{"compound": "AlAs", "space_group": "F-43m", "system": "Mg substituting for Al at the Al core of a 90° Shockley partial, Burgers vector 1/6⟨112⟩, line along ⟨110⟩, glide plane (111), core structure: glide set, with the double-period reconstruction, one defect per 16.1 Å of line", "method": "DFT (r2SCAN)", "remark": "not checked against measurements; includes the potential of a charged line, which depends on the cell", "transition level above the bulk valence band (+1/-1, at the core) [eV]": 1.16}